| compound | symmetry | system | theory | remark | result |
|---|---|---|---|---|---|
| InSb3Se3Te3 | P1, No. 1 | - | PBE+D3 | - | theoretical E_LUMO − E_HOMO 0.000 eV |
| ordered GaP0.4As0.6(11-20) surface | R3m, No. 160 | slab thickness = 8.0 Å | PET-OMAD-S (machine-learned potential) | - | surface formation energy 0.71 J/m² |
| Nb2CN | R-3m, No. 166 | B(i)[0] defect, 28 atoms per supercell | PBEsol | - | D(E) averaged from about 0.4 eV below to about 0.4 eV above EF 0.370 states/eV per atom |
| WSSe | R3m | sheet, 3 layers | PBE+D3(BJ) | doubtful | ionisation energy 3.54 eV |
| oP10-chromium tetraboride | - | S(B) defect (4-fold site), 6.25% S substitution | LDA | - | D(E) averaged from about 0.4 eV below to about 0.4 eV above EF 0.253 states/eV per atom |
| CsCl-type iron monoaluminide(110) surface | - | slab thickness = 6.1 Å | optB86b-vdW | doubtful: it includes the strain energy of another functional's geometry | surface formation energy 2.42 J/m² |
| 1T-nickel ditelluride | P-3m1, No. 164 | V(Ni)[0] defect, 27-atom cell, Te-rich growth conditions | PET-OMat-S (machine-learned potential) | doubtful: it includes the strain energy of another functional's geometry | E_f 0.35 eV |
| In2Ga4PSbAs4 | Pm | - | SevenNet-l3i5 (machine-learned potential) | - | ΔEf -0.27 eV/atom |
| CrSi2 (chromium disilicide) | I4/mmm, No. 139 | V(Cr)[0] defect, 27-atom cell, Cr-rich growth conditions | PET-OMat-S (machine-learned potential) | - | E_f 3.34 eV |
| La2Sn | P63/mmc, No. 194 | - | r²SCAN | doubtful | D(E) averaged from about 0.4 eV below to about 0.4 eV above EF 1.311 states/eV per atom |
| ordered Al0.25Ga0.75N | P3m1, No. 156 | O(N) defect (site 4 of 4), 1 out of 16 | PBEsol | - | substitution energy -0.61 eV |
| GeSi2 | C2/m, No. 12 | - | optB86b-vdW | - | theoretical widest band gap in the vicinity of the Fermi level 0.570 eV; theoretical E_LUMO − E_HOMO 0.570 eV |